We ran DFT-r2SCAN on F at the Σ9 (221)[1-10] symmetric tilt grain boundary in fcc Ir (substituting for Ir 1.6 Å from the boundary plane, one solute atom per 0.89 nm²) (remark: this method missed its lab check) and found that its segregation energy relative to a substitutional site in bulk Ir (negative = favorable segregation) is -1.08 eV.